free-standing (100)-oriented film of polar orthorhombic HfO2 (Pmn21, 7 cation layers thick), Miller indices referred to a 3.4 × 5.1 × 3.8 Å cell, clean surface
functional: r2SCAN on r2SCAN+rVV10 geometries
remark: not checked against measurements; it may have no barrier to the lower form; only metastable
γ_surf (mean of both faces): 1.98 J m⁻²
ΔE_tot w.r.t. the bulk P21/c phase: 810.4 meV per cation
absolute vacuum-level difference between the two surfaces: 0.00 eV

a free-standing (010) film of 6 cation layers cut from antipolar orthorhombic (Pbca) Hf0.5Zr0.5O2, indexed on a 10.0 × 5.2 × 5.1 Å cell, Hf and Zr in alternate planes, at -3% biaxial strain, bare
functional: r2SCAN+rVV10
remark: not checked against measurements
γ_surf (mean of both faces, relative to the equally strained crystal): 2.21 J m⁻²
energy relative to the unstrained bulk monoclinic (P21/c) phase: 645.9 meV per cation
energy of the equally strained parent crystal relative to the unstrained bulk monoclinic (P21/c) phase: 96.5 meV per cation
absolute vacuum-level difference between the two surfaces: 0.02 eV

a free-standing (011) film of 8 cation layers cut from polar orthorhombic (Pca21) ZrO2, polar axis c, at +1.5% biaxial strain, with 1 × (OH⁻ added on the positive face and H⁺ added on the negative face) per 39 Å² cell
functional: PBEsol on r2SCAN+rVV10 geometries
remark: not checked against measurements
γ_surf (mean of both faces, relative to the equally strained crystal and free H2O at 0 K): 1.06 J m⁻²
energy relative to the bulk monoclinic (P21/c) phase without strain and free H2O at 0 K: 396.9 meV per cation
energy of the equally strained parent crystal relative to the unstrained bulk monoclinic (P21/c) phase: 73.4 meV per cation